Crystal	Symmetry	Functional	Calculated minimum direct band gap (G0W0+SOC) [eV]	Calculated G0W0+SOC direct–fundamental gap difference [eV]
CdHg2S2Se	Cm	G0W0 from r2SCAN (with r2SCAN's spin-orbit coupling added)	0.50	0.00
MgAl2Se4	R-3m	G0W0 from r2SCAN (with r2SCAN's spin-orbit coupling added)	2.90	0.00
HgSnTe4Tl2	I-42m	G0W0 from r2SCAN (with r2SCAN's spin-orbit coupling added)	0.89	0.34
K3NaO8W2	C2/c	G0W0 from r2SCAN (with r2SCAN's spin-orbit coupling added)	7.79	0.00
disodium chromate	Cmcm	G0W0 from r2SCAN	5.74	0.00
CdCs2S2	Ibam	G0W0 from r2SCAN (with r2SCAN's spin-orbit coupling added)	4.10	0.01
As2Mg2Zn	P3m1	G0W0 from r2SCAN (with r2SCAN's spin-orbit coupling added)	1.62	0.26
Tl2HfO3	P21/m	G0W0 from r2SCAN (with r2SCAN's spin-orbit coupling added)	2.76	0.36
cubic magnesium arsenide	Ia-3	G0W0 from r2SCAN (with r2SCAN's spin-orbit coupling added)	2.46	0.00
chalcopyrite As2MgSn	-	G0W0 from r2SCAN (with r2SCAN's spin-orbit coupling added)	1.36	0.00
Mg2Se4Si	Pnma	G0W0 from r2SCAN (with r2SCAN's spin-orbit coupling added)	3.84	0.00
Hg3In2SSe5	R3	G0W0 from r2SCAN (with r2SCAN's spin-orbit coupling added)	1.04	0.00
Li2BaGeS4	I-42m	G0W0 from r2SCAN (with r2SCAN's spin-orbit coupling added)	4.06	0.00
Zn5TeSe4	I-4m2	G0W0 from r2SCAN (with r2SCAN's spin-orbit coupling added)	2.22	0.00
CdPSbSn	Cc	G0W0 from r2SCAN (with r2SCAN's spin-orbit coupling added)	0.43	0.00
lanthanum orthoantimonate	P21/c	G0W0 from r2SCAN (with r2SCAN's spin-orbit coupling added)	5.61	0.00